[HSE06 + spin-orbit coupling] Cd₀.₈₇₅Mg₀.₁₂₅S₀.₉₃₇₅Te₀.₀₆₂₅/Zn₀.₆₈₇₅Mg₀.₃₁₂₅Se₀.₅₆₂₅Te₀.₄₃₇₅ heterojunction (substrate: Hg₀.₄₃₇₅Cd₀.₅₆₂₅S(001)): CBO (Zn₀.₆₈₇₅Mg₀.₃₁₂₅Se₀.₅₆₂₅Te₀.₄₃₇₅ − Cd₀.₈₇₅Mg₀.₁₂₅S₀.₉₃₇₅Te₀.₀₆₂₅) = 0.748 eV, VBO (Cd₀.₈₇₅Mg₀.₁₂₅S₀.₉₃₇₅Te₀.₀₆₂₅ − Zn₀.₆₈₇₅Mg₀.₃₁₂₅Se₀.₅₆₂₅Te₀.₄₃₇₅) = -0.689 eV, calculated bandgap of Cd₀.₈₇₅Mg₀.₁₂₅S₀.₉₃₇₅Te₀.₀₆₂₅ = 2.020 eV, calculated bandgap of Zn₀.₆₈₇₅Mg₀.₃₁₂₅Se₀.₅₆₂₅Te₀.₄₃₇₅ = 2.079 eV
[r²SCAN+rVV10] TaSi₂(101̄0) [P6₄22]/Si₃N₄(101̄0) [P31c] junction: smallest cross-interface atomic separation = 1.74 angstrom, interface dipole = -0.19 eV
[r²SCAN+rVV10 with HSE06 band edges] film of Ir(111) on LiCl(001): Schottky barrier to the conduction band = 4.49 eV
[r²SCAN+rVV10 with HSE06 band edges] Fm-3m Ir(100) on I4/mmm Ba2PbO4(001) (remark: this method failed a lab check: a barrier's change between two metals on one substrate): Schottky barrier to the conduction band = -0.22 eV, Schottky barrier to the valence band = 2.63 eV
[r²SCAN+rVV10] film of Ta(110) on NaTaO₃(001) (remark: this method failed a lab check: a work of adhesion's change between two substrates): work of separation = 2.08 J m⁻², interfacial work of adhesion (bounded above by 2γ of the metal) = 2.08 J m⁻², Young contact angle θY = 106 degrees
[r²SCAN with HSE06 band edges] crystalline W3V on amorphous Al2O3 with 2 O/nm² between them (remark: a learned potential made the glass; doubtful): Schottky barrier to the valence band = 4.042 eV
[r²SCAN+rVV10] PtGe(101) [Pnma]/Cu₂CdSnTe₄(101) [I4̄2m] junction: smallest cross-interface atomic separation = 2.57 angstrom, interface dipole = 0.01 eV
[r²SCAN+rVV10] film of CuAu(101) on NbO(110): work of separation = 2.43 J m⁻², interfacial work of adhesion (bounded above by 2γ of the metal) = 2.43 J m⁻², Young contact angle θY = 43 degrees, equilibrium interfacial distance d0 = 2.10 angstrom
[r²SCAN+rVV10 with HSE06 band edges] TiCoSb(100) [F4̄3m] contacted by NbRh₃(100) [Pm3̄m] (remark: this method failed a lab check: a barrier's change between two metals on one substrate): Schottky barrier to the conduction band = 0.66 eV, Schottky barrier to the valence band = 0.74 eV
[r²SCAN with hybrid band edges] amorphous Ti₀.₇Zr₀.₃O₂/InSb stack (remark: a learned potential made the glass; this method failed its lab check): conduction band offset (CBO, Ti₀.₇Zr₀.₃O₂ minus InSb) = 1.80 eV, valence band offset (VBO, barrier for holes from InSb into Ti₀.₇Zr₀.₃O₂) = 2.793 eV
[r2SCAN meta-GGA] interstitial F at the NiSi₂(110)/Si(110) interface, 1.59 x 10^14 cm^-2 (remark: another sort of site lies lower; a lone dopant may differ; an idealized interface; this method failed its lab check): relative energy of an interstitial in bulk silicon (main interface site as zero) = 0.68 eV, energy change on moving from the main interface site to an interstitial site in the interface = 0.00 eV, energy on the substitutional site in the first atomic layer of Si relative to the main interface site = -0.39 eV, energy for Si-site substitution in the NiSi₂ interior with respect to the main interfacial site = 1.05 eV, ΔE (interstitial in NiSi₂ interior minus main interface site) = 1.93 eV
[r²SCAN+rVV10] HfN(100) [Fm3̄m]/LiBr(100) [Fm3̄m] junction: smallest cross-interface atomic separation = 2.06 angstrom, interface dipole = 0.54 eV
[a dielectric-dependent hybrid + spin-orbit coupling] SrZrO₃/LaAl₀.₅Lu₀.₅O₃ heterojunction (substrate: LaAl₀.₅Lu₀.₅O₃(001)): VBO (SrZrO₃ − LaAl₀.₅Lu₀.₅O₃) = -0.621 eV, calculated bandgap of SrZrO₃ = 5.894 eV, calculated bandgap of LaAl₀.₅Lu₀.₅O₃ = 6.499 eV
[r²SCAN with HSE06 band edges] Hf₂Si/ZnO(0001) contact (remark: this method failed its lab check): Schottky barrier to the conduction band = -0.24 eV, Schottky barrier to the valence band = 2.74 eV
[r2SCAN meta-GGA] Au/InP junction, Au(001) on InP(001), with Si_In at the interface, 0.72 x 10^14 cm^-2 (remark: a nearly equal site gives another shift; the reference site may not be converged; an idealized interface; this method failed its lab check on Si and Ge): energy of segregation to the interface from within InP = -0.66 eV
[r²SCAN+rVV10 with HSE06 band edges] TiO₂(100) [P4₂/mnm] deposited on ZnPtF₆(112̄0) [R3̄]: VBO (TiO₂ − ZnPtF₆) = 1.28 eV, CBO (TiO₂ − ZnPtF₆) = 0.39 eV
[r²SCAN with HSE06 band edges] largely disordered W3La on amorphous HfO2 (remark: a learned potential made the glass; doubtful): Schottky barrier to the valence band = 4.456 eV
[r²SCAN+rVV10] P6/mmm LaZn5(10-10) on P-4m2 AlInP2(112) [zincblende (110)]: smallest cross-interface atomic separation = 2.40 angstrom, interface dipole = -0.59 eV
[r²SCAN with HSE06 band edges] La₅Si₃/CdS(101̄0) contact (remark: this method failed its lab check): Schottky barrier to the conduction band = -0.15 eV, Schottky barrier to the valence band = 2.32 eV
[HSE06 + spin-orbit coupling] GaAs0.375Sb0.625/GaP0.25Sb0.75 on InP(110): CBO (GaP₀.₂₅Sb₀.₇₅ − GaAs₀.₃₇₅Sb₀.₆₂₅) = 0.234 eV, VBO (GaAs₀.₃₇₅Sb₀.₆₂₅ − GaP₀.₂₅Sb₀.₇₅) = -0.018 eV, calculated bandgap of GaAs₀.₃₇₅Sb₀.₆₂₅ = 0.645 eV, calculated bandgap of GaP₀.₂₅Sb₀.₇₅ = 0.861 eV
[r2SCAN meta-GGA] largely disordered Tl–amorphous HfO₂ interface (remark: a learned potential made the glass; this method failed its lab check): effective workfunction Φ_eff = 3.816 eV
[r²SCAN+rVV10 with HSE06 band edges] film of Sr(111) on KCl(001): Schottky barrier to the conduction band = 1.05 eV
[r²SCAN+rVV10 with HSE06 band edges] film of Ag(111) on AlN(112̄0): Schottky barrier to the conduction band = 2.93 eV
[HSE06 + spin-orbit coupling] MgTe/Cd0.375Mg0.625Te on CdTe(001): CBO (Cd₀.₃₇₅Mg₀.₆₂₅Te − MgTe) = -0.444 eV, VBO (MgTe − Cd₀.₃₇₅Mg₀.₆₂₅Te) = -0.272 eV, calculated bandgap of MgTe = 2.935 eV, calculated bandgap of Cd₀.₃₇₅Mg₀.₆₂₅Te = 2.219 eV